DFT results

Compound & Symmetry & Method & Remark & ΔE_mix vs. Pm-3m CoSi and Pm-3m CoGe [meV atom⁻¹] \\
\hline
Co3Si2Ge & P-3m1 & r2SCAN meta-GGA & doubtful: the cell and its end members may not have kept one structure & 29.29 \\
Co3SiGe2 & P-3m1 & RPA@PBEsol & doubtful: it includes the strain energy of another functional's geometry & 4.261 \\